Simulation summary

When Co3Mn (Immm) is calculated with r2SCAN meta-GGA, the ΔH_f is -0.12 eV/atom.

When GaTi2Zr (P4/mmm) is calculated with r2SCAN meta-GGA, the number of electrons in occupied 4p states per Ga atom is 2.6 and the gallium 4p band centre (filled states only, Fermi level at zero) is -2.61 eV.